diamond cubic Si in Fd-3m, Au on Si's site next to Ge on Si's site, charge +1, spin 1, about Cs symmetry, nucleus: Au with 3 Si at 2.43 Å and 1 Ge at 2.57 Å, part of the defect and with the most spin | r2SCAN on HSE06 geometries (remark: transition-metal guests' couplings missed their lab check; the ground state is unsure; the orbital term is left out, and may be large) | isotropic ¹⁹⁷Au hyperfine coupling a: -43.6 MHz | axial ¹⁹⁷Au hyperfine coupling b (A∥ = a + 2b): -9.21 MHz
alpha-Al2O3, Au dopant on an Al site, charge -1, spin 1/2, about C1 symmetry, nucleus: Au with 6 O at 2.05 to 2.42 Å, part of the defect and with the most spin | PBEsol on HSE06 geometries (remark: transition-metal guests' couplings missed their lab check; the orbital term is left out, and may be large) | isotropic ¹⁹⁷Au hyperfine coupling a: -101 MHz | axial ¹⁹⁷Au hyperfine coupling b (A∥ = a + 2b): -24.0 MHz